Simulation summary

- Mn2Ni4GaAl (space group P4/mmm, no. 123): DFT (r2SCAN) bare Drude plasma energy 6.61 eV, minimum principal-axis bare plasma energy ħω_p,min 6.03 eV, ħω of the lowest plasmon 16.31 eV, solar absorptance at zero transmittance 40 %, light transmittance τv of a 10 nm layer 32 %, hyperbolic bandwidth 0.00 eV
- Zr4NbRh3 (space group P4/mmm, no. 123): DFT (r2SCAN) bare Drude plasma energy 4.27 eV, minimum principal-axis bare plasma energy ħω_p,min 2.60 eV, ħω of the lowest plasmon 11.30 eV, plasmonic FOM (−Re ε/Im ε) at 633 nm 0.33, solar absorptance at zero transmittance 37 %, light transmittance τv of a 10 nm layer 26 %
- Na3Tl2NbSe6 (space group C2/m, no. 12): r2SCAN+rVV10 bare Drude plasma energy 1.89 eV, minimum principal-axis bare plasma energy ħω_p,min 0.27 eV, ħω of the lowest plasmon 15.01 eV, solar absorptance at zero transmittance 62 %, light transmittance τv of a 10 nm layer 56 %, hyperbolic bandwidth 0.43 eV
- Mg6Ni7Al16 (space group Fm-3m, no. 225): DFT (r2SCAN) bare Drude plasma energy 3.25 eV, ħω of the lowest plasmon 16.17 eV, plasmonic FOM (−Re ε/Im ε) at 633 nm 0.21, solar absorptance at zero transmittance 36 %, light transmittance τv of a 10 nm layer 18 %, mean interband ε″ (800–2500 nm) 46
- Ti2CrCo (space group P4/mmm, no. 123): DFT (r2SCAN) bare Drude plasma energy 4.82 eV, minimum principal-axis bare plasma energy ħω_p,min 4.67 eV, ħω of the lowest plasmon 10.17 eV, solar absorptance at zero transmittance 43 %, light transmittance τv of a 10 nm layer 19 %, hyperbolic bandwidth 0.00 eV
- PaRu3 (space group Pm-3m): DFT (r2SCAN) bare Drude plasma energy 6.72 eV, ħω of the lowest plasmon 11.90 eV, plasmonic FOM (−Re ε/Im ε) at 633 nm 0.55, solar absorptance at zero transmittance 31 %, light transmittance τv of a 10 nm layer 23 %, mean interband ε″ (800–2500 nm) 64
- V5Cr4Fe (space group P4/mmm): DFT (r2SCAN) bare Drude plasma energy 4.86 eV, minimum principal-axis bare plasma energy ħω_p,min 4.14 eV, ħω of the lowest plasmon 10.43 eV, solar absorptance at zero transmittance 42 %, light transmittance τv of a 10 nm layer 15 %, hyperbolic bandwidth 0.00 eV
- PdAgGa3 (space group C2/m, no. 12): DFT (r2SCAN) bare Drude plasma energy 5.36 eV, minimum principal-axis bare plasma energy ħω_p,min 4.46 eV, ħω of the lowest plasmon 13.22 eV, plasmonic FOM (−Re ε/Im ε) at 633 nm 0.56, solar absorptance at zero transmittance 30 %, light transmittance τv of a 10 nm layer 19 %
- MoNiP2 (space group Pnma, no. 62): DFT (r2SCAN) bare Drude plasma energy 2.93 eV, minimum principal-axis bare plasma energy ħω_p,min 2.08 eV, ħω of the lowest plasmon 22.05 eV, solar absorptance at zero transmittance 48 %, light transmittance τv of a 10 nm layer 21 %, hyperbolic bandwidth 0.00 eV
- alpha-MoB2: DFT (r2SCAN) bare Drude plasma energy 8.41 eV, minimum principal-axis bare plasma energy ħω_p,min 8.06 eV, plasmonic FOM (−Re ε/Im ε) at 633 nm 0.92, solar absorptance at zero transmittance 22 %, light transmittance τv of a 10 nm layer 15 %, hyperbolic bandwidth 0.00 eV
- RhIr2Cu (space group P4mm, no. 99): DFT (r2SCAN) bare Drude plasma energy 6.45 eV, minimum principal-axis bare plasma energy ħω_p,min 5.80 eV, plasmonic FOM (−Re ε/Im ε) at 633 nm 0.73, solar absorptance at zero transmittance 22 %, light transmittance τv of a 10 nm layer 11 %, hyperbolic bandwidth 0.00 eV
- La2NiAgZn (space group P21/m, no. 11): DFT (r2SCAN) bare Drude plasma energy 2.85 eV, minimum principal-axis bare plasma energy ħω_p,min 2.25 eV, ħω of the lowest plasmon 11.54 eV, plasmonic FOM (−Re ε/Im ε) at 633 nm 0.30, solar absorptance at zero transmittance 39 %, light transmittance τv of a 10 nm layer 27 %